r2SCAN predicts that rocksalt cerium nitride has a spin magnetic moment μ_S on the cerium atom of 0.62 μ_B.